[SOGGA] MoW4Nb3 [I4/mmm], at 10 GPa: density of states within about 0.4 eV of the Fermi level = 0.485 states/eV per atom
[DFT (r2SCAN)] NbSb6O12 [R-3], on the lattice of NbBi6O12: density of states within about 0.4 eV of the Fermi level = 0.325 states/eV per atom
[DFT (r2SCAN)] Zn7Ti [Fm-3m]: density of states within about 0.4 eV of the Fermi level = 0.519 states/eV per atom
[DFT (r2SCAN)] Bi2TiHf3As2 [P-3m1], P-3m1 order with 50% unlike pairs: density of states within about 0.4 eV of the Fermi level = 0.351 states/eV per atom, energy relative to the P3m1 order = 0.020 meV/atom
[WC] Al3Pu [Pm-3m], +1.5% biaxial strain in the (001) plane: density of states within about 0.4 eV of the Fermi level = 1.085 states/eV per atom, largest spin moment on one atom = 4.955 μB
[DFT (r2SCAN)] BaSrAu2Sn [Cm]: density of states within about 0.4 eV of the Fermi level = 0.331 states/eV per atom, energy relative to the Imm2 order with 100% unlike pairs = -3.012 meV/atom
[vdW-DF2] Pt2Co [Immm], spins up-up-down-down: density of states within about 0.4 eV of the Fermi level = 1.562 states/eV per atom, largest spin moment on one atom = 1.886 μB, energy relative to the parallel start = 102.8 meV per Co atom
[DFT-PBEsol] In8CuAuNi2 [P422]: density of states within about 0.4 eV of the Fermi level = 0.421 states/eV per atom
[DFT (LDA)] UPdSb2 [P4/nmm], +1% biaxial strain in the (001) plane: density of states within about 0.4 eV of the Fermi level = 1.881 states/eV per atom, largest spin moment on one atom = 1.744 μB
[rev-vdW-DF2] Pb7Nb10 [P-31m]: density of states within about 0.4 eV of the Fermi level = 0.664 states/eV per atom
[hybrid DFT (HSE06)] RuMoTa4C2N4 [Cm], +0.5% biaxial strain in the (001) plane: density of states within about 0.4 eV of the Fermi level = 0.261 states/eV per atom
[vdW-DF2] Pd2RhIr5Zr8 [Cm]: density of states within about 0.4 eV of the Fermi level = 0.692 states/eV per atom
[DFT (r2SCAN)] AlZr12Si5C6 [P-62m], on the lattice of Nb12AlSi5C6: density of states within about 0.4 eV of the Fermi level = 0.311 states/eV per atom
[optPBE-vdW] güggenite (Cu2MgO3), +1% uniaxial strain along [100], other dimensions held (remark: doubtful: the average over energy may be far from the value at the Fermi level itself, and can even change the other way): density of states within about 0.4 eV of the Fermi level = 0.390 states/eV per atom
[SG4] Ba7Sb3N2 [I4/mmm], at 1.5 GPa: density of states within about 0.4 eV of the Fermi level = 0.487 states/eV per atom
[DFT (r2SCAN)] SnNb2Ca2Ge [Cmcm], -1% uniaxial strain along [010]: density of states within about 0.4 eV of the Fermi level = 0.615 states/eV per atom, energy relative to the unstrained cell = 0.669 meV/atom, uniaxial stress, positive in tension = -0.903 GPa
[MS-PBEl] NiPtFeMn [Imm2]: density of states within about 0.4 eV of the Fermi level = 0.948 states/eV per atom, largest spin moment on one atom = 3.373 μB
[TM] C13H6Te12 [P-1]: density of states within about 0.4 eV of the Fermi level = 0.111 states/eV per atom
[vdW-DF3-opt1] Cu4CdCaO6 [Pmm2], -0.5% biaxial strain in the (001) plane: density of states within about 0.4 eV of the Fermi level = 0.286 states/eV per atom
[mBEEF] CdGeTeO6 [P-31m], -1.5% biaxial strain in the (0001) plane: density of states within about 0.4 eV of the Fermi level = 0.546 states/eV per atom
[mBEEF] Sn3MoS5Se3 [Cm]: density of states within about 0.4 eV of the Fermi level = 0.446 states/eV per atom
[DFT (r2SCAN)] Ta5Fe [Cmmm], no spin: density of states within about 0.4 eV of the Fermi level = 0.887 states/eV per atom, energy relative to the ferromagnetic start = 143.6 meV per Fe atom
[HISS] Co2La2SiGeP2 [P21/m], spins alternating (010) planes: density of states within about 0.4 eV of the Fermi level = 0.321 states/eV per atom, largest spin moment on one atom = 1.765 μB
[SOGGA] NbSTe [Cm], at 3 GPa (remark: doubtful: the average over energy may be far from the value at the Fermi level itself, and can even change the other way): density of states within about 0.4 eV of the Fermi level = 0.707 states/eV per atom
[DFT (LDA)] Zn2NiIr2OsTa2 [C222], at 15 GPa: density of states within about 0.4 eV of the Fermi level = 0.415 states/eV per atom
[DFT-PBEsol] ZrVN2 [P3m1]: density of states within about 0.4 eV of the Fermi level = 0.640 states/eV per atom
[DFT-PBEsol] AlTi3Zr3Hf [P3m1]: density of states within about 0.4 eV of the Fermi level = 1.063 states/eV per atom
[DFT (r2SCAN)] Ni4TiZrHfAs3P [Pm], +2% biaxial strain in the (001) plane, other dimensions held (remark: doubtful: the average over energy may be far from the value at the Fermi level itself, and can even change the other way): density of states within about 0.4 eV of the Fermi level = 0.385 states/eV per atom
[DFT (r2SCAN)] SnInAu6 [Pmmm]: density of states within about 0.4 eV of the Fermi level = 0.322 states/eV per atom, energy relative to the I4/mmm order = 1.074 meV/atom
[v2-sregTM] Sn4SeS5Te2 [P1], on the lattice of Pt4SeS5Te2: density of states within about 0.4 eV of the Fermi level = 0.181 states/eV per atom
[HISS] AlSnGaNi2 [P2/m]: density of states within about 0.4 eV of the Fermi level = 0.169 states/eV per atom
[SCAN+rVV10] Pb2MgCaP4 [Ama2]: density of states within about 0.4 eV of the Fermi level = 0.250 states/eV per atom